Calculated properties

Ga4AlPN6 [R3] by DFT-HSE06 => calculated smallest direct gap 2.642 eV, hole mass (harmonic mean over directions) 1.149 m_e